DFT results

InGaZnO4 quenched into the amorphous state at 270 K ps⁻¹, Zn atom (bonded to 4 O at 1.94 to 2.03 Å), quenched sample no. 7, free of defects
functional: HSE06 on r2SCAN geometries
remark: such values missed their lab check; a learned potential made the glass
quadrupole coupling C_Q of ⁶⁷Zn: 27.4 MHz